Calculated properties

| formula | symmetry | functional | calculated VBM–CBM gap [eV] |
|---|---|---|---|
| kaliochalcite (KCu$_2$H$_3$S$_2$O$_{10}$) | - | DFT-HSE06 | 4.17 |
| NpHBr$_2$ | P6$_3$/mmc, No. 194 | DFT-HSE06 | 3.27 |
| AgBi2TeS3 | R-3m | DFT-HSE06 | 0.00 |
| Ba$_3$ScSn$_2$O$_9$ | P-3m1, No. 164 | DFT-HSE06 | 0.00 |
| SrAu2As4 | Fddd | DFT-HSE06 | 0.17 |
| Rb3K2NpS6 | C2/m | r2SCAN+rVV10 | 0.59 |
| Mg30ZnNiO32 | P4/mmm | DFT-HSE06 | 5.67 |
| Na$_2$HgCdF$_8$ | P-1, No. 2 | DFT-HSE06 | 0.49 |
| La$_3$Pt$_2$ | R-3m, No. 166 | r2SCAN+rVV10 | 0.00 |
| FrCmSe2 | R-3m | DFT-HSE06 | 2.58 |
| Ca$_2$RuIrO$_6$ | C2/m, No. 12 | DFT-HSE06 | 1.44 |
| LiScMo$_2$O$_8$ | P-3m1, No. 164 | DFT-HSE06 | 5.21 |